{"formula": "titanium(IV) carbide", "sg": "Fm-3m", "case": "Sb in solid solution, rich limits from the elemental reference phases or the onset of spontaneous vacancy formation, neglecting secondary compound phases", "xc": "RPBE on r2SCAN geometries", "remark": "the same calculation in r2SCAN missed its lab check", "equilibrium activation energy Q for diffusion via C vacancies in the Ti-rich limit, measured from its lowest-energy site [eV]": 2.74, "equilibrium activation energy Q for diffusion via C vacancies in the C-rich limit, measured from its lowest-energy site [eV]": 4.24}